1. gas-phase reaction CrCp(CO)2(NO) → CrCp(CO)(NO) + CO: r2SCAN-D4//PBE0-D3(BJ) (remark: this method missed its lab check; a ground state's spin is unsure) bond dissociation enthalpy (BDE) at 298 K 203.2 kJ/mol
2. CuAl (C2/m), Cu vacancy defect, multiplicity 2, point symmetry C_2h, lattice angle β = 125°: PBEsol + dilute-defect thermodynamics with r2SCAN vibrations (remark: the same calculation in r2SCAN missed its lab check on diffusion in compounds) lg cd at thermal equilibrium, 400 °C, stoichiometric material, cd per lattice site -5.7, log₁₀ of the thermal-equilibrium defect concentration per lattice site at 400 °C for an 0.2 at.% Al excess -5.1, log₁₀ of the thermal-equilibrium defect concentration per lattice site at 400 °C for an 0.2 at.% Cu excess -6.2
3. 180° domain wall on (010) in polar orthorhombic (Pca21) Hf0.929Y0.036Nb0.036O2, tetragonal pattern in antiphase across the wall, in-register polar layers, local Pbca (space group 61) arrangement, 168-site random-alloy model, one configuration only: HSE06 on r2SCAN+rVV10 geometries (remark: not checked against measurements; its three steps pass no Nb) mean barrier for the wall to move one step, held flat (with oxygen crossing the cation plane) 323 mJ/m²
4. hydroxylated m-HfO2(001) (7.6 bridging OH/nm²) after adsorption of 0.9 HCl/nm², A = 1.05 nm² per surface cell: rev-vdW-DF2//r2SCAN+rVV10 ΔV_vac relative to the unmodified surface, referenced to the bulk-like potential in the slab interior 0.06 eV